DFT results

compound	space group	system	functional	remark	result
rock salt AlN with Sc on 37.5% of the cation sites	-	stress-free, one quasi-random Al30Sc18N48 cell	PBEsol	the same calculation in HSE06 missed its lab check	calculated bandgap energy (counting any defect levels) 1.07 eV
H2* → 2 H* on F-precovered Mo(321) (10.8 F/nm²)	-	1.11 nm² of surface per periodic cell	r2SCAN+rVV10//rev-vdW-DF2	not checked against measurements	ΔE_rxn (species adsorbed separately) -0.61 eV
silicon (100) surface, 2×1 dimer reconstruction, with one hydrogen atom on each dimer atom	-	reaction Si-H* + aniline → Si-NHPh* + H2, cell footprint 1.18 nm²	optB88-vdW//r2SCAN+rVV10	r2SCAN+rVV10 missed its lab check on barriers; a lower path may exist	activation barrier from the adsorbed state 1.74 eV; apparent barrier (transition state vs. separated reactants) 1.24 eV
SiO adsorbed on Al-terminated Al3Ta(110)	-	-	optB88-vdW//rev-vdW-DF2	the same calculation in rev-vdW-DF2 missed its lab check	adsorption energy E_ads (negative = bound) -2.13 eV; formation energy relative to H2O(g), SiH4(g) and H2(g) -0.90 eV
a-InGaZnO4 (cooling rate 3 K/ps)	-	Ga atom (bonded to 4 O; 2.94 Å from the defect) at an O vacancy (charge +2; the missing O was bonded to 2 In and 1 Zn; nearest metals In at 2.2 Å, Zn at 2.5 Å, Ga at 2.9 Å, In at 3.4 Å and Zn at 3.5 Å)	r2SCAN	such values missed their lab check; a learned potential made the glass	⁷¹Ga quadrupole coupling constant (C_Q) -14.5 MHz; asymmetry parameter η of the electric field gradient tensor 0.85
dissociative attachment of a free electron to an isolated MnH molecule producing Mn and H⁻	-	-	B2GP-PLYP-D3(BJ)//ωB97X-D3(BJ)	not checked against measurements; a ground state's spin is unsure	thermodynamic threshold energy at 0 K 0.93 eV
the gas-phase dissociative electron attachment e⁻ + GeH2I → GeHI + H⁻	-	-	r2SCAN-D4//ωB97X-D3(BJ)	not checked against measurements	thermodynamic threshold energy at 0 K 1.38 eV
α-Al2O3	R-3c	interstitial Fe	DD-RSH-CAM	a lower state may be missing; this method missed its lab check on levels	ZPL (e⁻ capture at q = +3) 6.73 eV; Franck–Condon relaxation energy on electron trapping by the +3 charge state 1.37 eV; average phonon energy for electron capture in charge state +3 93 meV; lower-bound estimate of the Huang–Rhys parameter S for electron trapping in charge state +3 14.6; classical ΔEb for nonradiative electron capture at charge +3 5.26 eV; luminescence peak if a centre of charge +3 captures an electron radiatively 5.36 eV
the gas-phase dissociative ionization e⁻ + MoCl2(NMe2) → MoCl2⁺ + NMe2 + 2 e⁻	-	-	ωB97M-V//ωB97X-D3(BJ)	not checked against measurements	thermodynamic threshold energy at 0 K 12.01 eV
gas-phase dissociative electron attachment e⁻ + EtPO3H2 → CH3CHP(O)(OH)2 + H⁻	-	parent molecule: ethylphosphonic acid	ωB97M-V//ωB97X-D3(BJ)	not checked against measurements	thermodynamic threshold energy at 0 K 3.44 eV
LaSi2	I41/amd	0.2 at.% excess La	RPBE + dilute-defect thermodynamics	the same calculation in r2SCAN missed its lab check on diffusion in compounds	Q_eff for basal-plane diffusion via Si vacancies at 300 °C, E_f + Em 0.42 eV; total effective activation energy Q for diffusion perpendicular to the c axis by the La antisite/vacancy defect pair at 300 °C, sum of formation and migration terms 3.77 eV
isolated Zr atom on a suspended pristine 1H-MoTe2 monolayer	-	-	r2SCAN+rVV10	not checked against measurements; the top is a crossing of two electronic states; a trap on the path costs more to leave; assumes that the spin changes freely	through-sheet diffusion barrier from where the atom lands 0.50 eV
CoSi	P213	free-standing 1.27 nm thick (111) film, 20 atomic layers, unlike faces with the top one Co-terminated and cut 0.71 Å above the next Si layer, 300 K, current along [10-1], by projection on atomic spheres	r2SCAN	magnetic here, unlike the bulk, perhaps spuriously; functionals differ widely on its moments	fraction of the ballistic conductance carried by layer 1 from the top (Co) 3.6 %; fraction of the ballistic conductance carried by layer 2 from the top (Si) 2.5 %; fraction of the ballistic conductance carried by layer 3 from the top (Co) 8.5 %; fraction of the ballistic conductance carried by layer 4 from the top (Si) 0.3 %; fraction of the ballistic conductance carried by layer 5 from the top (Co) 6.9 %; fraction of the ballistic conductance carried by layer 6 from the top (Si) 0.8 %
second intermediate in the aqueous cleavage of the Si-Si bond of SiHF-Si on an edge of a ten-atom cage cut from silicon and capped with H, as on a (100) face (a cluster model of silicon) by F⁻	-	3 further explicit waters, etchant at 1 mol/L, associative path; at this point: with the bond broken and a new group on the center	ωB97M-V/SMD//B3LYP-D4	-	Si-Si WBO (bond to leaving group) 0.04; intrinsic atomic orbital (IAO) charge on the Si center 1.32 e; IAO partial charge of the leaving silicon atom -0.37 e
gas-phase DI channel e⁻ + MoH(CO)3 → 2e⁻ + Mo(CO)3⁺ + H	-	-	ωB97M-V//ωB97X-D3(BJ)	not checked against measurements	thermodynamic threshold energy at 0 K 9.57 eV
aqueous-phase reaction SiH2(OH)-Si(SiH3)(GeH3)2 + H2O (Si–Si cleavage, SiGe cluster model)	-	direct mechanism in pure water, no adduct, 3 extra explicit H2O	LC-ωPBE-D3(BJ)/SMD//B3LYP-D4	this method missed its lab check	free energy of activation ΔG_act (25 °C, max. rise from reactants or any prior minimum) 94.4 kJ/mol; log10 k (Eyring, per bond, k in s⁻¹, 25 °C, pure water) -3.7